Relaxed structures from a DFT study of C on Si's site near the interface of nitrided SiO2 on the polar faces of 4H-SiC

They can include metastable forms and reference structures, such as a clean host or a free molecule. Learned potentials proposed many of the starting structures, and made any amorphous part.

A periodic cell (C84H3N13O62Si121, charge +2), relaxed in r2SCAN:
283
Lattice="11.0972 0 0 -0.4268 11.089 0 -0.4669 -0.38 26.8402" pbc="T T T"
C 7.953 0.606 0.744
C 2.014 2.011 0.727
C 3.275 7.245 0.706
C 0.19 7.881 0.707
C 10.079 2.853 0.774
C 6.322 6.464 0.769
N 4.994 1.326 0.937
C 1.185 5.001 0.856
N 8.356 8.721 0.919
N 5.394 9.5 0.901
N 2.442 10.194 0.946
N 10.537 10.908 0.9
N 7.078 3.537 0.96
N 4.175 4.231 0.974
N 9.235 5.76 1.011
Si 5.009 7.792 1.321
Si 10.031 9.223 1.323
Si 1.574 0.266 1.379
Si 9.747 1.06 1.351
Si 6.632 1.863 1.439
Si 3.744 2.543 1.389
Si 0.744 3.278 1.428
Si 8.753 4.08 1.448
Si 5.821 4.724 1.443
Si 2.924 5.465 1.427
Si 8.032 7.01 1.429
Si 1.981 8.495 1.354
Si 7.074 9.89 1.363
Si 4.128 10.698 1.392
Si -0.176 6.194 1.492
C 9.668 1.079 3.235
C 4.982 7.721 3.225
C 1.981 8.45 3.244
C 10.116 9.189 3.228
C 7.115 9.967 3.246
C 1.568 0.33 3.26
C 6.692 1.81 3.293
C 3.7 2.544 3.274
C 0.723 3.283 3.289
C 8.819 4.032 3.306
C 5.845 4.777 3.307
C 2.867 5.517 3.294
C -0.132 6.236 3.333
C 7.969 7.001 3.297
C 4.131 10.685 3.271
Si 6.258 0.088 3.922
Si 3.276 0.823 3.915
Si 0.293 1.556 3.906
Si 8.397 2.306 3.921
Si 5.407 3.05 3.934
Si 2.437 3.784 3.923
Si 10.534 4.513 3.941
Si 7.545 5.277 3.941
Si 4.569 6.012 3.922
Si 1.58 6.74 3.926
Si 9.68 7.488 3.929
Si 6.687 8.233 3.904
Si 3.698 8.957 3.891
Si 0.714 9.691 3.896
Si 8.832 10.431 3.883
C 6.269 0.097 5.809
C 3.285 0.835 5.803
C 0.296 1.568 5.791
C 8.408 2.31 5.803
C 5.424 3.057 5.811
C 2.438 3.795 5.804
C 10.542 4.528 5.814
C 7.552 5.281 5.817
C 4.573 6.021 5.805
C 1.583 6.752 5.811
C 9.683 7.497 5.809
C 6.69 8.237 5.798
C 3.706 8.965 5.792
C 0.723 9.698 5.788
C 8.833 10.44 5.777
Si 1.578 0.332 6.418
Si 9.688 1.072 6.417
Si 6.701 1.823 6.44
Si 3.719 2.563 6.431
Si 0.731 3.297 6.426
Si 8.829 4.045 6.427
Si 5.847 4.787 6.443
Si 2.87 5.525 6.431
Si -0.131 6.265 6.427
Si 7.977 7.008 6.44
Si 4.987 7.743 6.439
Si 2.004 8.475 6.441
Si 10.116 9.219 6.432
Si 7.125 9.958 6.431
Si 4.134 10.691 6.437
C 1.587 0.337 8.296
C 9.693 1.076 8.292
C 6.707 1.834 8.324
C 3.733 2.575 8.307
C 0.738 3.308 8.303
C 8.83 4.06 8.295
C 5.849 4.794 8.327
C 2.878 5.534 8.308
C -0.131 6.278 8.301
C 7.984 7.015 8.327
C 4.992 7.749 8.327
C 2.008 8.483 8.336
C 10.123 9.231 8.322
C 7.129 9.965 8.319
C 4.14 10.7 8.33
Si 2.036 2.052 8.908
Si 10.098 2.812 8.884
Si 1.166 5.068 8.907
Si 9.271 5.778 8.949
Si 7.989 0.603 8.95
Si 4.999 1.341 8.958
Si 7.134 3.566 8.952
Si 4.145 4.301 8.964
Si 6.275 6.522 8.96
Si 3.289 7.252 8.974
Si 0.297 7.993 8.966
Si 8.416 8.745 8.956
Si 5.422 9.47 8.963
Si 2.433 10.208 8.975
Si -0.538 10.956 8.951
C 10.096 2.821 10.734
C 7.998 0.617 10.847
C 2.053 2.051 10.771
C 7.147 3.58 10.846
C 1.172 5.089 10.769
C 8.425 8.762 10.85
C -0.096 -0.115 10.856
C 5.001 1.351 10.856
C 4.153 4.313 10.872
C 9.278 5.784 10.85
C 6.283 6.532 10.853
C 3.286 7.255 10.882
C 0.291 7.997 10.873
C 5.423 9.471 10.863
C 2.435 10.212 10.891
Si 0.742 3.318 11.175
Si 9.722 1.129 11.445
Si 1.603 0.38 11.524
Si 6.711 1.857 11.458
Si 3.714 2.587 11.483
Si 8.874 4.05 11.454
Si 5.874 4.81 11.485
Si 2.851 5.526 11.506
Si -0.115 6.26 11.503
Si 7.999 7.033 11.453
Si 4.994 7.741 11.504
Si 1.992 8.48 11.51
Si 10.135 9.261 11.483
Si 7.13 9.984 11.467
Si 4.153 10.713 11.486
C 0.75 3.321 12.901
C 9.746 1.162 13.342
C 6.704 1.877 13.335
C 8.012 7.053 13.322
C 3.707 2.61 13.398
C 8.913 4.046 13.38
C 5.918 4.834 13.395
C 2.836 5.5 13.45
C 4.981 7.726 13.425
C 1.977 8.48 13.403
C 10.141 9.298 13.391
C 7.133 10.001 13.358
C 4.162 10.708 13.387
C 1.616 0.414 13.531
C -0.122 6.245 13.463
Si 0.375 1.834 13.924
Si 8.432 2.353 13.934
Si 2.227 3.734 13.916
Si -0.362 4.377 13.922
Si 7.672 5.328 13.94
Si 8.842 10.534 13.921
Si 6.287 0.152 13.97
Si 3.365 0.89 14.04
Si 5.446 3.137 13.991
Si 4.569 5.974 14.046
Si 9.691 7.581 13.972
Si 6.712 8.258 13.986
Si 3.696 8.98 13.951
Si 1.569 6.724 14.096
Si 0.733 9.747 14.098
C 0.743 3.303 15.224
H 6.717 8.255 15.469
O 8.458 2.173 15.584
O 7.938 5.462 15.568
O 3.485 8.951 15.577
O 8.647 10.691 15.57
N 6.382 0.412 15.74
O 3.719 0.989 15.665
O 4.601 5.735 15.694
N 9.508 7.799 15.694
N 5.447 3.143 15.76
N 1.602 6.796 15.88
N 0.735 9.452 15.874
Si 8.03 0.716 16.162
Si 5.142 1.502 16.295
H 0.727 3.284 16.314
Si 2.138 8.42 16.306
Si 8.962 6.351 16.448
Si 5.056 4.551 16.711
Si 10.452 8.813 16.729
O 10.322 5.481 16.774
Si 0.586 6.294 17.206
O 8.235 0.717 17.756
O 3.915 3.996 17.764
O 6.105 5.242 17.771
O 8.184 6.856 17.752
O 0.03 7.744 17.765
O 2.671 8.278 17.82
O 5.012 1.591 17.925
O 9.682 9.705 17.929
Si 6.823 6.479 18.514
Si 3.984 2.649 18.647
O 1.128 5.71 18.648
O 2.511 1.992 18.681
O 5.893 7.807 18.664
O 0.225 0.763 18.83
O 1.972 10.395 19.057
Si 7.598 0.526 19.179
Si 10.048 10.543 19.227
Si 2.485 8.871 19.284
O 6.11 10.437 19.306
Si 1.775 0.764 19.354
Si 5.526 8.956 19.731
O 7.284 1.957 19.808
O 7.363 6.104 19.99
Si 0.665 6.475 20.034
O 3.94 8.998 19.998
O 9.053 0.048 20.074
O 10.109 6.439 20.115
O 1.479 7.907 20.123
O 4.429 2.877 20.178
O -0.326 9.875 20.536
O 8.831 4.086 20.577
Si 8.77 5.722 20.69
O 1.703 0.86 20.986
Si 7.805 2.933 21.014
O 6.272 8.639 21.128
O 1.103 5.715 21.4
Si 5.048 2.652 21.634
Si 0.839 -0.303 21.717
O 6.458 3.463 21.723
Si 9.148 0.425 21.815
O 5.41 1.071 21.923
O 8.617 1.913 21.989
O 8.588 6.108 22.24
O 10.623 0.355 22.414
O 7.766 10.425 22.432
Si 6.676 9.228 22.555
O 4.027 3.041 22.8
O 1.356 10.049 22.783
Si 1.25 5.77 23.002
O 5.428 9.921 23.304
Si 5.35 0.341 23.358
O 1.874 4.359 23.45
Si 7.721 6.548 23.51
O 2.243 6.953 23.469
O 7.3 8.098 23.453
O 6.403 5.625 23.673
O -0.137 5.977 23.788
O 3.862 0.325 23.919
Si 3.182 3.65 24.032
Si 2.165 10.421 24.158
O 6.468 1.27 24.263
O 4.581 7.273 24.584
O 4.188 4.654 24.789
Si 5.287 5.832 24.821
O 8.609 6.493 24.834
Si 2.998 7.527 24.77
O 2.703 9.098 24.86
O 1.595 0.125 25.125
O 8.33 2.045 25.11
O 2.614 2.553 25.073
Si 10.072 5.94 25.136
C 7.366 1.207 25.196
O -0.055 2.06 25.196
O 9.815 4.327 25.422
Si 1.444 1.627 25.708
Si 9.745 2.775 25.824
O 7.211 0.268 26.063
O 2.542 6.737 26.113
O -0.314 7.027 26.146
O 6.099 5.867 26.206
H 0.766 4.642 26.604

A periodic cell (C84H3N13O62Si121, charge +2), relaxed in r2SCAN:
283
Lattice="11.0972 0 0 -0.4268 11.089 0 -0.4669 -0.38 26.8402" pbc="T T T"
C 7.836 0.64 0.523
C 10.068 2.826 0.592
Si 7.062 9.824 0.641
C 2.042 2.012 0.717
C 6.324 6.465 0.74
C 3.249 7.22 0.692
C 0.18 7.868 0.674
C 1.165 4.995 0.821
N 10.507 10.894 0.842
N 4.961 1.31 0.923
N 7.054 3.542 0.918
N 8.352 8.69 0.915
N 5.367 9.467 0.898
N 2.431 10.182 0.935
N 4.157 4.222 0.969
N 9.224 5.754 0.982
Si 9.688 1.059 1.197
Si 1.563 0.27 1.322
Si 0.718 3.258 1.34
Si 8.754 4.05 1.334
Si 4.991 7.757 1.306
Si 1.968 8.486 1.333
Si 10.038 9.221 1.292
Si 6.612 1.865 1.352
Si 3.731 2.535 1.39
Si 5.808 4.717 1.398
Si 2.899 5.444 1.407
Si 8.021 6.973 1.427
Si 4.104 10.698 1.381
Si -0.189 6.18 1.454
C 9.634 1.065 3.129
C 1.546 0.318 3.217
C 6.677 1.795 3.229
C 0.697 3.268 3.225
C 8.813 4.008 3.229
C 4.96 7.699 3.208
C 1.968 8.436 3.225
C 10.107 9.173 3.197
C 3.69 2.533 3.267
C 5.834 4.768 3.273
C 2.846 5.499 3.275
C -0.146 6.223 3.303
C 7.964 6.981 3.286
C 4.112 10.667 3.255
C 7.096 9.929 3.438
Si 0.263 1.545 3.835
Si 8.834 10.428 3.82
Si 6.233 0.089 3.887
Si 3.252 0.814 3.888
Si 8.382 2.29 3.853
Si 5.399 3.039 3.897
Si 2.41 3.767 3.887
Si 10.517 4.494 3.888
Si 7.541 5.245 3.896
Si 4.549 5.987 3.899
Si 1.563 6.724 3.9
Si 9.674 7.471 3.902
Si 6.668 8.189 3.882
Si 3.683 8.941 3.874
Si 0.705 9.683 3.863
C 0.274 1.559 5.739
C 6.249 0.094 5.802
C 3.265 0.824 5.778
C 8.393 2.301 5.755
C 5.413 3.049 5.78
C 2.418 3.784 5.773
C 10.527 4.517 5.773
C 7.542 5.266 5.781
C 4.557 6.007 5.784
C 1.569 6.742 5.788
C 9.672 7.487 5.785
C 6.672 8.217 5.796
C 3.692 8.954 5.776
C 0.71 9.69 5.759
C 8.821 10.435 5.751
Si 1.557 0.328 6.386
Si 9.673 1.074 6.377
Si 6.69 1.823 6.411
Si 3.704 2.556 6.401
Si 0.713 3.287 6.388
Si 8.819 4.033 6.392
Si 5.836 4.777 6.416
Si 2.853 5.512 6.407
Si -0.142 6.25 6.399
Si 7.971 6.986 6.414
Si 4.966 7.726 6.424
Si 1.988 8.465 6.419
Si 10.108 9.206 6.402
Si 7.109 9.95 6.399
Si 4.112 10.683 6.417
C 1.569 0.336 8.268
C 9.677 1.074 8.261
C 6.694 1.835 8.3
C 3.719 2.576 8.28
C 0.723 3.305 8.272
C 8.816 4.057 8.266
C 5.837 4.793 8.304
C 2.865 5.53 8.287
C -0.145 6.275 8.276
C 7.969 7.011 8.304
C 4.977 7.744 8.314
C 1.992 8.48 8.316
C 10.106 9.229 8.294
C 7.114 9.963 8.295
C 4.124 10.697 8.311
Si 7.975 0.6 8.928
Si 4.985 1.34 8.94
Si 2.024 2.051 8.886
Si 10.085 2.81 8.859
Si 7.121 3.567 8.935
Si 1.155 5.065 8.889
Si 9.261 5.773 8.93
Si 6.263 6.516 8.949
Si 0.284 7.989 8.95
Si 8.403 8.741 8.937
Si 5.409 9.465 8.948
Si -0.553 10.955 8.928
Si 4.135 4.3 8.95
Si 3.274 7.249 8.963
Si 2.416 10.208 8.957
C 2.041 2.058 10.749
C 10.081 2.828 10.709
C -0.112 -0.108 10.83
C 7.979 0.625 10.824
C 4.984 1.358 10.833
C 7.132 3.59 10.827
C 1.16 5.098 10.75
C 9.268 5.795 10.829
C 6.271 6.537 10.844
C 8.41 8.77 10.831
C 5.406 9.474 10.847
C 4.142 4.321 10.86
C 3.272 7.26 10.869
C 0.275 8.006 10.856
C 2.417 10.22 10.869
Si 0.726 3.329 11.158
Si 9.706 1.137 11.429
Si 6.69 1.869 11.446
Si 8.86 4.063 11.438
Si 1.584 0.389 11.514
Si 3.699 2.597 11.478
Si 5.861 4.818 11.494
Si 2.837 5.535 11.509
Si -0.127 6.272 11.504
Si 7.987 7.043 11.451
Si 4.978 7.744 11.508
Si 1.977 8.49 11.504
Si 10.117 9.274 11.481
Si 7.113 9.993 11.46
Si 4.135 10.721 11.476
C 0.735 3.333 12.882
C 9.729 1.175 13.314
C 6.682 1.895 13.312
C 8.905 4.065 13.347
C 8.008 7.07 13.316
C 7.115 10.015 13.345
C 3.694 2.623 13.388
C 5.912 4.845 13.407
C 2.825 5.51 13.45
C 4.969 7.729 13.427
C 1.969 8.494 13.387
C 10.125 9.319 13.384
C 4.145 10.72 13.365
C 1.599 0.426 13.503
C -0.124 6.262 13.463
Si 0.357 1.845 13.908
Si 8.413 2.373 13.899
Si 2.211 3.743 13.912
Si -0.374 4.391 13.914
Si 7.674 5.345 13.947
Si 3.685 8.994 13.95
Si 8.817 10.559 13.934
Si 6.266 0.172 13.966
Si 3.346 0.9 14.029
Si 5.431 3.149 14.021
Si 9.685 7.605 13.989
Si 6.701 8.272 13.986
Si 4.555 5.972 14.084
Si 1.572 6.751 14.122
Si 0.724 9.759 14.1
C 0.724 3.306 15.207
O 8.428 2.228 15.529
H 6.713 8.272 15.466
O 3.681 0.994 15.645
O 7.987 5.479 15.558
O 3.489 8.974 15.569
O 8.6 10.752 15.567
N 6.348 0.443 15.708
O 4.567 5.702 15.724
N 9.528 7.827 15.701
N 5.407 3.15 15.788
N 1.649 6.84 15.899
N 0.745 9.478 15.853
Si 7.987 0.792 16.165
Si 5.096 1.498 16.314
H 0.701 3.281 16.296
Si 2.148 8.486 16.349
Si 9.003 6.369 16.461
Si 5.061 4.554 16.794
O 10.374 5.502 16.758
Si -0.619 8.849 16.759
Si 0.628 6.316 17.225
O 8.121 0.954 17.727
O 6.125 5.334 17.772
O 8.234 6.861 17.763
O 0.074 7.76 17.758
O 4.945 1.538 17.924
O 4.02 3.967 17.931
O 2.657 8.49 17.867
O 9.779 9.745 17.929
Si 6.863 6.55 18.55
O 1.193 5.738 18.653
O 5.972 7.893 18.704
Si 4.039 2.584 18.794
O 0.233 0.746 18.907
O 2.523 2.042 18.908
O 5.966 10.57 19.092
Si 7.636 0.511 19.182
Si 9.967 10.565 19.319
Si 2.54 8.955 19.403
O 2.04 10.491 19.375
Si 1.718 0.827 19.566
Si 5.603 9.11 19.713
O 8.918 -0.186 19.871
O 7.362 1.882 19.979
O 7.419 6.198 20.024
Si 0.737 6.488 20.061
O 10.188 6.465 20.126
O 4.027 8.968 20.067
O 1.526 7.924 20.157
O 4.633 2.637 20.296
O 8.886 4.118 20.388
Si 8.837 5.724 20.652
O -0.432 9.989 20.714
Si 7.978 2.948 21.031
O 6.537 9.068 21.038
O 1.499 1.01 21.175
O 1.192 5.689 21.408
Si 5.267 2.675 21.777
O 6.637 3.544 21.751
Si 0.679 -0.198 21.904
O 8.937 2.19 22.075
O 8.673 5.991 22.235
O 5.72 1.236 22.438
Si 6.909 9.515 22.533
O 4.148 3.212 22.782
O 1.327 10.063 22.806
O 8.176 -0.216 22.868
O -0.406 0.418 22.928
Si 1.338 5.745 23.011
Si 9.208 1.012 23.12
O 7.686 8.289 23.175
O 5.482 9.819 23.258
Si 7.834 6.707 23.392
O 1.952 4.356 23.546
O 2.363 6.918 23.461
Si 5.445 0.206 23.631
O 6.403 5.973 23.597
O -0.051 6 23.786
O 3.899 0.186 23.984
Si 3.334 3.726 24.06
Si 2.118 10.402 24.174
O 9.048 1.714 24.611
O 4.301 4.798 24.787
Si 5.358 6.011 24.813
O 8.656 6.612 24.767
O 4.58 7.434 24.792
Si 2.969 7.536 24.811
O 2.515 9.061 24.951
O 1.631 0.22 25.137
O 6.347 0.707 25.08
O 2.94 2.561 25.123
Si 10.076 5.954 25.072
O 0.334 2.484 25.198
O 9.733 4.363 25.343
Si 9.884 2.758 25.567
Si 1.661 1.734 25.693
O 6.624 9.776 25.739
C 6.952 -0.037 25.941
O 2.5 6.676 26.119
O -0.309 7.023 26.131
O 6.208 5.952 26.19
H 0.746 4.655 26.57

A periodic cell (C84H3N13O62Si121, charge +1, net moment 1 μB), relaxed in r2SCAN:
283
Lattice="11.0972 0 0 -0.4268 11.089 0 -0.4669 -0.38 26.8402" pbc="T T T"
C 10.11 2.801 0.636
C 2.088 1.994 0.722
C 6.351 6.448 0.749
C 3.293 7.219 0.706
C 0.211 7.856 0.689
C 1.206 4.981 0.831
C 7.982 0.535 0.9
N 5.024 1.301 0.923
N 7.102 3.509 0.941
N 8.382 8.693 0.913
N 5.415 9.473 0.898
N 2.47 10.167 0.934
N 10.573 10.881 0.882
N 4.205 4.21 0.963
N 9.262 5.741 0.983
Si 9.752 1.028 1.3
Si 5.032 7.771 1.309
Si 2 8.473 1.345
Si 10.057 9.203 1.305
Si 1.605 0.247 1.354
Si 6.688 1.811 1.399
Si 3.789 2.52 1.4
Si 0.761 3.246 1.364
Si 8.796 4.037 1.369
Si 5.856 4.7 1.424
Si 2.943 5.439 1.414
Si 8.061 6.988 1.413
Si 7.103 9.871 1.36
Si 4.156 10.674 1.381
Si -0.154 6.171 1.469
C 1.596 0.315 3.242
C 9.708 1.065 3.218
C 0.743 3.262 3.245
C 5.002 7.699 3.215
C 2.001 8.433 3.235
C 10.139 9.172 3.214
C 6.713 1.794 3.279
C 3.732 2.528 3.275
C 8.852 4.004 3.253
C 5.871 4.76 3.289
C 2.887 5.497 3.28
C -0.111 6.218 3.314
C 7.993 6.978 3.283
C 7.133 9.929 3.257
C 4.155 10.667 3.261
Si 6.286 0.07 3.909
Si 3.3 0.806 3.902
Si 0.317 1.542 3.882
Si 8.426 2.285 3.89
Si 5.439 3.033 3.921
Si 2.454 3.765 3.899
Si 10.555 4.49 3.907
Si 7.577 5.25 3.909
Si 4.591 5.992 3.906
Si 1.599 6.722 3.909
Si 9.702 7.471 3.911
Si 6.708 8.207 3.898
Si 3.72 8.94 3.878
Si 0.734 9.678 3.88
Si 8.853 10.418 3.863
C 6.286 0.087 5.799
C 3.303 0.824 5.792
C 0.317 1.56 5.774
C 8.427 2.3 5.783
C 5.443 3.048 5.8
C 2.452 3.784 5.785
C 10.56 4.516 5.789
C 7.573 5.266 5.794
C 4.59 6.009 5.792
C 1.599 6.741 5.796
C 9.701 7.487 5.794
C 6.706 8.22 5.793
C 3.723 8.953 5.781
C 0.74 9.689 5.776
C 8.851 10.43 5.764
Si 1.595 0.325 6.404
Si 9.706 1.064 6.398
Si 6.72 1.814 6.423
Si 3.735 2.555 6.414
Si 0.746 3.288 6.408
Si 8.848 4.034 6.407
Si 5.866 4.777 6.426
Si 2.885 5.514 6.415
Si -0.116 6.254 6.409
Si 7.994 6.994 6.425
Si 5.003 7.731 6.429
Si 2.019 8.466 6.427
Si 10.132 9.21 6.418
Si 7.142 9.947 6.417
Si 4.152 10.682 6.425
C 1.598 0.334 8.284
C 9.704 1.074 8.277
C 6.72 1.832 8.31
C 3.743 2.574 8.293
C 0.75 3.306 8.289
C 8.842 4.058 8.28
C 5.862 4.793 8.313
C 2.89 5.53 8.295
C -0.119 6.276 8.287
C 7.996 7.011 8.316
C 5.003 7.745 8.318
C 2.018 8.48 8.325
C 10.133 9.227 8.31
C 7.141 9.962 8.308
C 4.151 10.696 8.318
Si 8 0.601 8.938
Si 5.009 1.339 8.944
Si 2.046 2.052 8.894
Si 10.108 2.811 8.87
Si 7.145 3.566 8.938
Si 1.176 5.067 8.895
Si 9.283 5.777 8.937
Si 8.426 8.743 8.947
Si -0.529 10.954 8.938
Si 4.157 4.3 8.952
Si 6.287 6.52 8.951
Si 3.299 7.25 8.964
Si 0.306 7.991 8.957
Si 5.432 9.468 8.953
Si 2.442 10.207 8.963
C 10.102 2.826 10.719
C -0.093 -0.111 10.843
C 8.001 0.623 10.835
C 5.004 1.355 10.84
C 2.058 2.057 10.758
C 7.152 3.588 10.832
C 1.178 5.096 10.758
C 9.287 5.794 10.839
C 6.29 6.537 10.847
C 8.429 8.769 10.843
C 4.16 4.319 10.863
C 3.291 7.26 10.873
C 0.295 8.005 10.869
C 5.427 9.476 10.853
C 2.438 10.217 10.878
Si 0.746 3.325 11.163
Si 9.726 1.134 11.433
Si 6.711 1.866 11.444
Si 8.88 4.06 11.437
Si 8.006 7.041 11.449
Si 1.604 0.386 11.512
Si 3.719 2.594 11.472
Si 5.88 4.816 11.481
Si 2.855 5.533 11.5
Si -0.107 6.268 11.502
Si 4.999 7.747 11.499
Si 1.997 8.486 11.504
Si 10.135 9.27 11.484
Si 7.132 9.992 11.463
Si 4.154 10.718 11.475
C 0.75 3.334 12.889
C 9.742 1.176 13.326
C 6.696 1.895 13.316
C 8.015 7.067 13.319
C 3.706 2.622 13.386
C 8.916 4.066 13.354
C 5.92 4.846 13.395
C 2.836 5.512 13.445
C 4.981 7.738 13.419
C 1.978 8.493 13.396
C 10.133 9.318 13.398
C 7.123 10.018 13.355
C 4.153 10.72 13.373
C 1.609 0.425 13.51
C -0.115 6.261 13.468
Si 0.37 1.846 13.91
Si 8.426 2.376 13.898
Si 2.226 3.744 13.906
Si -0.362 4.39 13.911
Si 7.677 5.341 13.937
Si 3.695 8.993 13.95
Si 8.825 10.561 13.937
Si 6.27 0.175 13.964
Si 3.352 0.901 14.021
Si 5.441 3.152 14
Si 4.567 5.986 14.044
Si 9.693 7.597 13.982
Si 6.711 8.273 13.982
Si 1.58 6.745 14.112
Si 0.733 9.759 14.096
C 0.738 3.311 15.212
O 8.429 2.236 15.536
H 6.716 8.266 15.464
O 3.67 1.004 15.647
O 7.958 5.467 15.561
O 3.493 8.963 15.576
O 8.59 10.759 15.574
N 6.333 0.46 15.719
O 4.578 5.754 15.69
N 9.518 7.813 15.702
N 5.404 3.168 15.774
N 1.634 6.828 15.902
N 0.745 9.471 15.862
Si 7.976 0.801 16.155
Si 5.081 1.524 16.304
H 0.718 3.291 16.302
Si 2.148 8.469 16.34
Si 8.969 6.363 16.455
Si 4.995 4.577 16.734
Si -0.628 8.836 16.741
O 10.337 5.504 16.785
Si 0.604 6.315 17.217
O 8.089 0.955 17.725
O 3.816 4.002 17.746
O 8.158 6.843 17.744
O 6.006 5.316 17.809
O 0.061 7.764 17.766
O 4.87 1.613 17.921
O 2.667 8.448 17.866
O 9.717 9.727 17.894
Si 6.793 6.535 18.535
Si 3.894 2.68 18.681
O 1.159 5.734 18.654
O 5.934 7.903 18.725
O 0.172 0.716 18.93
O 2.447 2.025 18.971
O 5.917 10.588 19.123
Si 7.587 0.534 19.172
O 1.999 10.461 19.326
Si 9.883 10.532 19.281
Si 2.515 8.931 19.385
Si 1.658 0.77 19.583
Si 5.569 9.117 19.732
O 8.856 -0.179 19.868
O 7.341 1.929 19.947
O 7.353 6.17 20.006
Si 0.687 6.493 20.045
O 4.511 3.037 20.139
O 10.135 6.477 20.094
O 3.989 8.986 20.094
O 1.501 7.917 20.157
O 8.836 4.158 20.515
Si 8.78 5.782 20.665
O -0.553 9.883 20.655
Si 7.923 2.951 21.058
O 6.487 9.065 21.082
O 1.435 0.838 21.207
O 1.119 5.698 21.4
Si 5.123 2.72 21.568
O 5.37 1.089 21.799
O 6.546 3.453 21.79
Si 0.086 10.754 21.878
O 8.833 2.185 22.132
O 8.625 6.204 22.21
Si 6.778 9.537 22.59
O 4.151 3.056 22.799
O 7.996 -0.167 22.915
O 10.543 0.35 22.875
O 0.976 9.812 22.857
Si 4.99 0.184 23.042
Si 1.281 5.722 23.002
Si 9.111 0.994 23.163
O 5.29 9.887 23.203
O 3.483 0.16 23.435
O 1.925 4.302 23.438
Si 7.775 6.752 23.447
O 7.474 8.339 23.358
O 2.296 6.89 23.476
O 6.397 5.914 23.599
O -0.099 5.921 23.795
Si 3.278 3.682 24.01
Si 1.896 10.302 24.087
O 5.758 1.099 24.491
C 6.212 2.185 24.649
O 9.008 1.684 24.655
O 4.241 4.778 24.694
O 4.569 7.408 24.69
O 6.649 3.216 24.837
Si 5.321 5.979 24.797
O 8.643 6.6 24.779
Si 2.963 7.529 24.792
O 2.569 9.084 24.86
O 1.587 0.175 25.128
O 2.92 2.504 25.07
Si 10.052 5.917 25.11
O 0.319 2.434 25.189
O 9.705 4.319 25.355
Si 9.884 2.72 25.623
Si 1.647 1.689 25.708
O 2.525 6.708 26.119
O -0.302 6.988 26.131
O 6.138 5.891 26.176
H 0.777 4.641 26.579
